Q: What does ωB97M-V//r2SCAN+rVV10 give for the reaction InCl3(N2H4)* + 3 H* (on O) → In vacancy holding 3 H + InCl3(N2H4)(g) at a top In atom (originally bonded to 5 O) on adsorbate-free In₂O₃(111) (bixbyite) (A = 1.78 nm² per surface cell) (remark: not checked against measurements; a state may be metastable; the last uptake includes an O atom's return to its site)?
A: The energy required for desorption of the etch product is 3.13 eV.

Q: What does r2SCAN + one-dimensional multiphonon theory with HSE06 coupling give for Tc on Ga's site in CuAu-type InGaAs2 (net spin 1 μB at charge +1 and 0 μB at charge 0) (remark: other routes probably dominate; such values missed their lab check badly, and real capture can be far faster)?
A: The σ_n(T = 300 K) for direct multiphonon capture of an electron at a defect of charge +1 is 7.2e-22 cm² and the direct nonradiative multiphonon hole capture cross section at T = 300 K, initial charge state 0 is 1.9e-18 cm².

Task: estimate the ωB97M-V/SMD//B3LYP-D4 with no outer waters result for aqueous [In(C9H6NO)(H2O)4]²⁺ (octahedral, singlet, ligand bound by 1 phenolic O and 1 ring N; ligand, in any protonation state: 8-hydroxyquinolinate) (remark: a structure keeps a stray imaginary mode).
Answer: Wiberg bond order from In to the ligand's phenolic O 0.44, WBI between In and the donor N atom in the ligand ring 0.39, min. In–O(aqua) Wiberg bond order (WBO) 0.29 and maximum In–OH₂ Wiberg bond index 0.31

Task: estimate the PBE0-D3(BJ)/SMD//B3LYP-D4 result for the aqueous cleavage of the Si-Ge bond of SiH2(GeH3)-GeH3 (a cluster model of SiGe) by F⁻ (3 further explicit waters, etchant at 1 mol/L, associative path) (remark: this method missed its lab check; the change with temperature is unreliable; ωB97M-V's barriers for Ge and SiGe are far above those from measured etch rates).
Answer: log₁₀(k_TST/s⁻¹) per bond (80 °C, [etchant] = 1 M) -1.5

Task: estimate the r2SCAN ΔSCF on HSE06 geometries result for an added N atom (bonded to 3 Si at 1.79 to 1.85 Å; 1.2 Å into the Si from the interface) at a Si dangling bond (backed by three Si, a model of the Pb1 centre) with N in place of the Si (charge 0; 1.2 Å into the Si from the interface) in a stack of SiO₂ layer on the (001) surface of silicon (remark: atoms' shifts narrowly missed their lab check; one small model of the interface).
Answer: N 1s core-electron binding energy (CEBE) from the Si VBM, anchored to one measured line 397.50 eV

Q: What does r²SCAN give for MoSi₂ in I4/mmm, no. 139 (structure type C11b, tensile axis [100], superposed hydrostatic tension held at 2 GPa, other stresses relaxed, hydrostatic state taken as zero stress and strain) (remark: past the first instability in r2SCAN)?
A: The true stress at 15% elongation is 38.2 GPa, the true stress at 16.6% elongation is 39.4 GPa, the true stress at 17.5% elongation is 38.9 GPa, the true stress at 18.1% elongation is 38.3 GPa, the true stress at 18.8% elongation is 36.5 GPa and the true stress at 20% elongation is 32.7 GPa.

Q: What does GGA-PBEsol give for Pca2₁ ZrO₂ with In on 12.5% and Ta on 12.5% of the cation sites (0 GPa, one Zr₂₄In₄Ta₄O₆₄ quasirandom supercell, spatially uniform +P to −P switching, tetragonal pathway) (remark: the same calculation in r2SCAN+rVV10 missed its lab check; real films switch at far lower fields)?
A: The intrinsic coercive field from max. dE/dP along the path, forward switching is 8.1 MV/cm and the intrinsic coercive field from the maximum slope of the switching path, backward is 13.8 MV/cm.

Task: estimate the rev-vdW-DF2//r2SCAN+rVV10 result for the reaction CH3* + H* → CH4(g) (recombinative desorption) at two bonded surface atoms (Ga-CH3 and As-H) on otherwise clean GaAs(110) surface (lateral cell area of 1.35 nm²) (remark: r2SCAN+rVV10 missed its lab check on barriers; a higher saddle may lie on the way).
Answer: activation energy 1.45 eV and reverse activation energy from the adsorbed products 1.88 eV